DFT results

* rhombohedral MoZn3O6 (space group R3), +2% biaxial strain in the (0001) plane, other dimensions held: MGGAC calculated smallest direct gap 2.255 eV
* monoclinic In2BNSb2 (space group Cm): PET-OMat-S (machine-learned potential) volume 22.5 Å³/atom
* orthorhombic TiS2 (space group Pca2_1), on the lattice of HfS2: SCAN calculated smallest direct gap 0.822 eV
* Ti2TaSi6 (space group C222): HSE06 calculated band gap 0.00 eV
* tetragonal In2AuPd (space group P4/mmm), at 5 GPa: HSE06 volume 17.9 Å³/atom
* monoclinic Au4Sc2YLaSi4 (space group C2/m): PBEsol energy of formation -0.83 eV/atom
* cubic AuNa4Cl3 (space group Pm-3m): EV93 mean electron mass 0.52 m_e
* monoclinic PbAg2Cl4 (space group C2/m), on the lattice of Ag2PbBr4: DD-RSH-CAM calculated band gap 5.34 eV
* cubic MoV (space group Pm-3m): PET-OMAD-S (machine-learned potential) shear modulus (Hill average) 50.91 GPa, Young's modulus (Hill average) 141.6 GPa, highest zone-centre vibration of the computed cell 301.6 cm⁻¹, energy of mixing from Mo and V in the Im-3m structure -129.5 meV/atom, Poisson's ratio (Hill average) 0.390, longitudinal speed of sound in a polycrystal 5.698 km/s
* tetragonal Au8ZrHf (space group P4/m): PBEsol calculated band gap 0.00 eV
* tetragonal Rh3Sc2Ca (space group P4/mmm), on the lattice of CaSc2Pt3: PBEsol lowest optical phonon at the zone centre (negative if imaginary) 70.11 cm⁻¹
* trigonal SnHf2Se4Te2 (space group P3m1): LDA density of states within about 0.2 eV of the Fermi level 0.243 states/eV per atom
* Ga6AsP3Sb2 (space group P1): PBEsol lowest optical phonon at the zone centre (negative if imaginary) 56.53 cm⁻¹
* TiPtRu2 (space group P4/mmm): PET-OMat-S (machine-learned potential) shear modulus (Hill average) 122.1 GPa, Young's modulus (Hill average) 312.8 GPa, elastic constant C11 349.2 GPa, elastic constant C12 180.6 GPa, elastic constant C13 183.6 GPa, elastic constant C33 344.3 GPa
* hexagonal Pt6WTi (space group P-6m2): r²SCAN resistivity from phonons at 300 K (in the basal plane) 32.94 μΩ cm, resistivity from phonons at 300 K (along c) 41.10 μΩ cm, electron-phonon coupling constant λ 0.293, electrons' mean free path at 300 K 7.186 nm
* rhombohedral Cd4Mg3S5Se2 (space group R3m), on the lattice of Mg3Zn4S5Se2: r²SCAN (remark: without LO-TO splitting) top optical phonon 463 cm-1